Computed values

| crystal | space group | case | theory | remark | result | measured |
|---|---|---|---|---|---|---|
| RuTa8 | I4/mmm, No. 139 | (110) surface, slab thickness = 13.8 Å | hybrid DFT (HSE06) | - | density of states within about 0.2 eV of the Fermi level 0.710 states/eV per atom | - |
| ZnN2H4Te | P21 | - | Hartree-Fock | - | calculated widest gap near the Fermi level 8.945 eV; calculated gap between filled and empty levels 8.945 eV | - |
| CdNa2Br4 | Cmmm, No. 65 | - | DFT (LDA) | - | formation energy -1.52 eV per atom | - |
| Zr3O | P6_322, No. 182 | (11-20) surface, slab thickness = 5.6 Å | DFT (r2SCAN) | - | density of states within about 0.2 eV of the Fermi level 0.782 states/eV per atom | - |
| MnAl (manganese aluminum) | Pm-3m, No. 221 | - | r²SCAN+rVV10 | - | density of states within about 0.4 eV of the Fermi level 0.506 states/eV per atom; spin polarisation near the Fermi level -39.46 %; largest spin moment on one atom 3.381 μB | MnAl (τ, P4/mmm): ordered moment = 1.94 μB (for Mn) |
| Ir5TiMg2B2 | P4/mbm, No. 127 | substitutional platinum impurity at the iridium site (Pt_{Ir}) (4-fold site), sublattice concentration 1/20 | BEEF-vdW | doubtful: it includes the strain energy of another functional's geometry | substitution energy 0.22 eV | - |
| Ta7HfC8 | P2/m, No. 10 | neutral tantalum-site vacancy (V_{Ta}) (site 1 of 5), 32-atom cell, μ_i = μ_i(pure element) | OFR2 | doubtful: it includes the strain energy of another functional's geometry | formation energy 4.04 eV | - |
| Tl3BO3 (thallium(I) orthoborate) | P6_3/m, No. 176 | neutral boron-site vacancy (V_{B}), calculated in a cell of 28 atoms | DFT (r2SCAN) | - | mean outward shift of the defect site's first shell of neighbours 0.528 Å; largest shift of a host atom 1.011 Å | - |
| MoAs2 (molybdenum diarsenide) | C2/m, No. 12 | (110) surface, slab thickness = 6.1 Å | TASK | - | density of states within about 0.2 eV of the Fermi level 0.640 states/eV per atom | - |
| PbLi2Rb2O4 | C2/m, No. 12 | (010) surface, slab thickness = 3.4 Å | hybrid DFT (HSE06) | - | calculated smallest direct gap 3.267 eV | - |
| Ni3PdGeSi3 | R3, No. 146 | neutral silicon-site vacancy (V_{Si}), calculated in a cell of 32 atoms | DFT (r2SCAN) | - | mean outward shift of the defect site's first shell of neighbours -0.017 Å; largest shift of a host atom 0.394 Å | - |
| Ir5Ge7 | I4mm | Ru substituting for Ir (5-fold site), 1 in 15 | r²SCAN-L | - | density of states within about 0.4 eV of the Fermi level 0.407 states/eV per atom | - |
| PtPd5Nb4 | Amm2, No. 38 | - | SevenNet-0 (machine-learned potential) | - | elastic Debye temperature 219.0 K | - |
| CoSb2O3Br2 | - | substitutional chlorine impurity at the oxygen site (Cl_{O}) (site 2 of 2) in a sheet, sublattice concentration 1/12 | r²SCAN+rVV10 | not the ground state | calculated widest gap near the Fermi level 1.208 eV; calculated gap between filled and empty levels 0.023 eV | - |
| Fe2Co | I4/mmm | (110) surface, 7.9 Å film | HSE12s | doubtful: the cells may be in different spin or electronic states, so their differences needn't come from the stated change | work function 4.44 eV | - |
| LaBa3Te4 | Cmmm, No. 65 | substitutional calcium impurity at the barium site (Ca_{Ba}) (site 1 of 2), sublattice concentration 1/12 | vdW-DF-cx | doubtful: it includes the strain energy of another functional's geometry | substitution energy 0.81 eV | - |
| 1T-titanium disulphide | P-3m1, No. 164 | substitutional rhodium impurity at the titanium site (Rh_{Ti}), sublattice concentration 1/9 | r²SCAN+rVV10 | - | substitution energy 3.52 eV | - |
| PdAg2Y3Si2Ge | Amm2, No. 38 | - | DFT (PBEsol) | - | density of states within about 0.4 eV of the Fermi level 0.411 states/eV per atom; energy of mixing from Y3Ag3Si2Ge and Y3Pd3Si2Ge in the P-62m structure 3.374 meV/atom | - |
| SrHF | P4/nmm | Cl substituting for F, 1 in 8 | DFT (PBEsol) | - | calculated widest gap near the Fermi level 2.648 eV; calculated gap between filled and empty levels 2.648 eV | - |
| MnCs2F2Cl4 | I4/mmm, No. 139 | neutral hydrogen interstitial (H_{i}), calculated in a cell of 36 atoms | r²SCAN+rVV10 | - | net spin moment of the cell 13 μB; largest spin moment on one atom 2.759 μB | - |
| Ca2SnO4 | Pbam | Pb substituting for Ca, 1 in 8 | DFT (LDA) | - | substitution energy 4.90 eV | - |
| CdHgTe2 | I-42d | (110) surface, 6.9 Å film | HISS | - | calculated smallest direct gap 2.047 eV | - |
| ReOCl4 | I4, No. 79 | neutral oxygen-site vacancy (V_{O}), calculated in a cell of 30 atoms | r²SCAN+rVV10 | - | mean outward shift of the defect site's first shell of neighbours 0.795 Å; largest shift of a host atom 0.795 Å | - |
| Co4Pt3Pd | P4/mmm | - | DFT (PBEsol) | - | lattice constant a 2.653 Å; lattice constant c 14.65 Å | - |
| Pt3Rh | R-3m, No. 166 | (11-20) surface, slab thickness = 5.5 Å | MACE-MPA-0 (machine-learned potential) | - | surface energy 2.09 J/m² | - |
| rock-salt InAs | Fm-3m | neutral Au interstitial, 32-atom cell | DFT (r2SCAN) | - | largest shift of a host atom 0.334 Å | - |
| SnAl3V12 | Pmmm, No. 47 | neutral aluminum-site vacancy (v_{Al}) (site 1 of 2), 32-atom cell, μ_i = μ_i(pure element) | r²SCAN+SOC | doubtful: it includes the strain energy of another functional's geometry | formation energy 3.68 eV | - |
| PtSr2NSb | P4/mmm, No. 123 | substitutional yttrium impurity at the strontium site (Y_{Sr}), sublattice concentration 1/12 | mBEEF | - | density of states within about 0.4 eV of the Fermi level 0.299 states/eV per atom | - |
| In5CP4 | I4/m | - | DFT (LDA) | doubtful: it includes the strain energy of another functional's geometry | formation energy 0.31 eV per atom | - |
| WMoCuAl9 | P312 | Sn substituting for Al (site 4 of 4), 1 in 27 | r²SCAN+D3(BJ) | - | substitution energy 0.99 eV | - |
| CaSeO4 (calcium selenate) | Cmce, No. 64 | substitutional sulfur impurity at the oxygen site (S_{O}) (site 1 of 3), sublattice concentration 1/16 | hybrid DFT (HSE06) | - | substitution energy 2.63 eV | - |
| Sn3Si4C3 | P1, No. 1 | neutral silicon-site vacancy (V_{Si}) (site 3 of 4), 30-atom cell, μ_i = μ_i(pure element) | hybrid DFT (HSE06) | doubtful: it includes the strain energy of another functional's geometry | formation energy 0.00 eV | - |